DFT results

1. C12H10Na2O6P2 [C2/c]: r2SCAN+rVV10 average Na Bader charge 0.89 e, average H Bader charge 0.19 e, average C Bader charge -0.14 e, average P Bader charge 3.68 e, average O Bader charge -1.55 e
2. Bi2AuAgBa [P2_1/m]: r2SCAN+rVV10 orbital-resolved DOS at EF for Ba 5d (eV⁻¹ per Ba atom) 0.29, orbital-resolved DOS at EF for Ag 4d (eV⁻¹ per Ag atom) 0.079, orbital-resolved DOS at EF for Au 5d (eV⁻¹ per Au atom) 0.11, orbital-resolved DOS at EF for Bi 6s (eV⁻¹ per Bi atom) 0.027, orbital-resolved DOS at EF for Bi 6p (eV⁻¹ per Bi atom) 0.57
3. Pu2PdLi3Se6 [C2/m]: DFT-r2SCAN E_form -1.35 eV atom⁻¹
4. Bi2Ca3Sb [P6_3/mcm]: r2SCAN+rVV10 mean atoms-in-molecules (AIM) basin volume for Ca 16.0 Å³, mean atoms-in-molecules (AIM) basin volume for Bi 51.5 Å³, mean atoms-in-molecules (AIM) basin volume for Sb 49.9 Å³
5. BaNaP3O9 [P2_12_12_1]: DFT-r2SCAN average Na Bader charge 0.91 e, average Ba Bader charge 1.72 e, average P Bader charge 3.85 e, average O Bader charge -1.58 e
6. K3O4Cl [Immm]: DFT-HSE06 largest magnitude of the magnetisation integrated over one O-centred atomic sphere 0.32 μB
7. CrYO4F [C2/m]: DFT-r2SCAN ratio of bulk to shear moduli (K/G) 2.76, longitudinal sound velocity vL 5.67 km/s, transverse sound velocity 2.80 km/s, vm 3.15 km/s, T_Debye 380 K, minimum lattice thermal conductivity κ_min 1.0 W/m-K
8. BaLaAg2 [Pmn21]: DFT-r2SCAN interband ε2 at 0.5 eV 61, interband ε2 at 0.75 eV 50, interband ε2 at 1 eV 39, interband ε2 at 1.25 eV 23, interband ε2 at 1.5 eV 15, interband ε2 at 2 eV 10